DFT results

SiHCl3* dissociation to SiCl3* + H* over F-precovered (13.2 nm⁻²), Si-terminated C54-TiSi2(111), surface cell area 1.36 nm² by optB88-vdW//rev-vdW-DF2 (remark: the same calculation in rev-vdW-DF2 missed its lab check on clean surfaces' barriers; the barrier may be too high, as the path starts above the reactants' lowest state; the surface itself rearranges; counts from the reactant's rearranged layer; the top may be too high, as its layer is in a higher form than the reactant's; the search may have missed a lower arrangement of the layer; may include a further rebuilding of the surface; the layer is metastable) → Ea,app (from the gas-phase reactant) 1.69 eV
Si2Cl6* → 2 SiCl3* step on MoSi2(112) (tetragonal, Si-terminated) at an Br precoverage of 4.8 atoms per nm², surface cell area 1.24 nm² by harmonic transition-state theory on rev-vdW-DF2 (remark: this method missed its lab check on clean surfaces' barriers; the surface itself rearranges; the layer rearranges into a higher form than its reference, and a lower one may exist; the barrier may be too low, as DFT didn't follow the whole path; DFT didn't follow the whole path; may be too fast, as any rise to the separated fragments isn't counted) → base-10 logarithm of the forward reaction rate constant in s⁻¹ at 200 °C -11.2, base-10 logarithm of the forward reaction rate constant in s⁻¹ at 300 °C -7.1, base-10 logarithm of the forward reaction rate constant in s⁻¹ at 400 °C -4.2, log₁₀ of the reaction probability per gas-surface collision at 300 °C, without blocking by the layer -21.1